Within r²SCAN+rVV10, C2F6 [C2/m] is found to have a heat of formation of -1.8 eV per atom.
Within HSE06 hybrid DFT, KGeTaO5 [No. 15] is found to have a heat of formation of -2.4 eV per atom.
Within r2SCAN meta-GGA, Ba2P2TeO9 [No. 2] is found to have a heat of formation of -2.6 eV per atom.
Within r²SCAN+rVV10, filled skutterudite LaOs4Sb12 is found to have a heat of formation of -0.3 eV per atom.
Within r2SCAN meta-GGA, CuCdGaS3 [No. 122] is found to have a heat of formation of -0.7 eV per atom.
Within r²SCAN+rVV10, CsGeTaS5 [No. 2] is found to have a heat of formation of -1.0 eV per atom.
Au(TeO3)Cl [No. 2] was studied in r²SCAN+rVV10, where its heat of formation equals -0.7 eV per atom.
Within r²SCAN+rVV10, SrRuP [No. 129] is found to have a heat of formation of -0.9 eV per atom.